Calculations on the (001) monoclinic Cd5Pd6Y surface (P2/m, monoclinic) with r2SCAN (remark: on (001), S next to Cd, H to Pd) yield a r2SCAN dissociative adsorption energy of H2S (adjacent fragments) of -0.61 eV.

Calculations on monoclinic SnZnLa2O6 (P2_1/c, monoclinic) with r2SCAN yield a net magnetic moment μ of 0.00 Bohr magnetons per atom.

With r2SCANh, we obtain for orthorhombic ordered Sn0.9375Ge0.0625O2 (Fmmm, orthorhombic) a volume per atom of 11.8 Å^3/atom.

With r2SCAN, we obtain for the (130) orthorhombic CuHf3N surface (Cmcm, orthorhombic) a surface energy per unit area of 2.00 J m-2.